First-principles data

Ti2Se3Te (space group R3m) was studied in r²SCAN+rVV10, where its Voigt–Reuss–Hill shear modulus equals 19.46 GPa, its Young's modulus (Voigt–Reuss–Hill average) equals 49.56 GPa, its C11 equals 111.0 GPa, its C12 equals 40.75 GPa, its C13 equals 13.12 GPa and its C33 equals 35.22 GPa. Pd3Al5 (space group Pmmm) was studied in MACE-MPA-0 (machine-learned potential), where its Voigt–Reuss–Hill shear modulus equals 27.88 GPa, its Young's modulus (Voigt–Reuss–Hill average) equals 78.14 GPa, its VRH Poisson's ratio equals 0.401, its longitudinal sound velocity vl (polycrystalline) equals 5.126 km/s, its vt (polycrystal) equals 2.082 km/s and its Debye temperature derived from elastic moduli equals 286.8 K. RbKGeF6 (space group P312) was studied in PET-MAD-S 1.6 (machine-learned potential), where its Voigt–Reuss–Hill shear modulus equals 8.70 GPa, its Young's modulus (Voigt–Reuss–Hill average) equals 22.80 GPa, its C11 equals 46.15 GPa, its C12 equals 30.19 GPa, its C13 equals 11.85 GPa and its C33 equals 16.85 GPa. K3CeSb2S8 (space group P21/c) was studied in MACE-MPA-0 (machine-learned potential), where its Voigt–Reuss–Hill shear modulus equals 4.53 GPa, its Young's modulus (Voigt–Reuss–Hill average) equals 11.94 GPa, its VRH Poisson's ratio equals 0.318, its longitudinal sound velocity vl (polycrystalline) equals 2.429 km/s, its vt (polycrystal) equals 1.255 km/s and its Debye temperature derived from elastic moduli equals 132.8 K.